Computed values

When the band of the bend of OH bonded to Si (mixed with the Si-O stretch of OH bonded to Si; motion of the slab's own bonds; 4 modes per cell) at the reacting site after the step O-SiMe3* + SiCl4 → O-SiCl3* + SiMe3Cl (earlier: SiMe3(NMe2) binds at O-H and loses NMe2 as HNMe2) on α-cristobalite SiO2(101) surface with 4.9 single silanol groups per nm² (1.6 nm² cell) is calculated with r2SCAN+rVV10 (remark: not checked against measurements; the product may have lower forms), the infrared intensity per cell for polarization perpendicular to the surface is 330 km/mol. When the band of the Mo-O stretch of O bonded to three La and Mo (mixed with the symmetric La-O stretch of O bonded to three La and Mo; one mode per cell) at the reacting site after the step O-H* + MoO2Cl2 → O-MoO2Cl* + HCl on hydroxylated hexagonal La2O3(0001), with 10.0 OH per nm² (1.2 nm² cell) is calculated with DFT (PBEsol) (remark: not checked against measurements; one of several forms of this termination; the product may have lower forms), the infrared intensity per cell for polarization perpendicular to the surface is 66 km/mol. When the band of the rock of GeH3 bonded to Ge (2 modes per cell) at the reacting site after the step GeH4(g) → GeH3* + H* (at two bonded surface atoms (bare Ge and bare Ge)) on otherwise H-covered Ge(110) (1.4 nm² cell) is calculated with DFT (PBEsol) (remark: not checked against measurements; the product may have lower forms), the infrared intensity per cell for polarization perpendicular to the surface is 1.4 km/mol. We ran rev-vdW-DF2 on the band of the C-H stretch of CH bonded to two C and Ru (4 modes per cell) at the reacting site after the step N-H* + Ru(EtCp)(dmpd) → N-Ru(EtCp)* + Hdmpd (dmpd = 2,4-dimethylpentadienyl) on β-Si3N4(0001) covered with NH2 (6.0 nm⁻²) and NH (6.0 nm⁻²) (1.5 nm² cell) (remark: not checked against measurements; the product may have lower forms) and found that its infrared intensity per cell for polarization perpendicular to the surface is 3.1 km/mol.